{"formula": "Hf5CuZn4", "sg": "P4/mmm", "xc": "MACE-MPA-0 (machine-learned potential)", "formation energy [eV per atom]": -0.2}